Simulation summary

DFT-PBE predicts that ordered Sn0.5Ge0.5O2 (C2/m, #12) (with the lattice vectors of SnSiO4) has a mean electron effective mass of 0.48 m_e.

DFT (LDA) gives HfSnSSe3 (P3m1, #156) a lowest optical phonon at the zone centre (negative if imaginary) of 28.25 cm⁻¹.